MACE-MPA-0 (machine-learned potential) run on CSi3 [P3m1], -1.2% biaxial strain in the (0001) plane (remark: doubtful: it relaxed to a cell whose proportions differ from the given one's by over 8%) finished: energy relative to the unstrained cell = 0.698 meV/atom, mean in-plane stress, positive in tension = -0.581 GPa
r²SCAN run on FeNi2Ge [P4/mmm], (001) plane strained biaxially by -2% (remark: not the ground state; doubtful) finished: energy relative to the unstrained cell = 7.873 meV/atom, mean in-plane stress, positive in tension = -6.088 GPa
GGA-PBEsol run on Na4AgAlSn2 [C2/m], -1% [001] uniaxial strain finished: energy relative to the unstrained cell = 0.459 meV/atom, uniaxial stress, positive in tension = -0.461 GPa
GGA-PBE run on ZrSSe, sheet, +0.5% biaxial strain in its plane finished: energy relative to the unstrained cell = 0.560 meV/atom, mean in-plane stress, positive in tension = 0.432 N/m
PBE+D3(BJ) run on wurtzite cadmium telluride [P6_3mc], -1.5% [0001] uniaxial strain finished: energy relative to the unstrained cell = 1.183 meV/atom, uniaxial stress, positive in tension = -0.757 GPa
GGA-PBEsol run on 2H-silicon, -1.2% [1-100] uniaxial strain finished: energy relative to the unstrained cell = 1.538 meV/atom, uniaxial stress, positive in tension = -2.012 GPa
vdW-DF-C09 run on hexagonal boron nitride, -1% [1-100] uniaxial strain finished: energy relative to the unstrained cell = 2.398 meV/atom, uniaxial stress, positive in tension = -9.019 GPa
GGA-PBE run on Pt4AlTlP3I3 [P3m1], -1.5% uniaxial strain along [0001] (remark: doubtful: it relaxed to a cell whose proportions differ from the given one's by over 8%) finished: energy relative to the unstrained cell = 0.061 meV/atom, uniaxial stress, positive in tension = -0.185 GPa